Calculated properties

When an O atom (bonded to 1 In and 3 Zn; 2.82 Å from the defect) at an O vacancy holding one H (charge -1; as H on metal; the missing O was bonded to 1 In, 1 Ga and 2 Zn; nearest metals Zn at 1.9 Å, Ga at 1.9 Å, In at 2.3 Å, Zn at 2.4 Å and Ga at 3.5 Å) in a-InGaZnO4 (low density, 5.53 g/cc) is calculated with HSE06 on r2SCAN geometries (remark: such values missed their lab check; a learned potential made the glass; it may ionize in a larger cell; metals trap two of the electrons, and in HSE06 such forms are almost never as stable as charge +1), the nuclear quadrupole coupling constant C_Q of ¹⁷O is 2.69 MHz.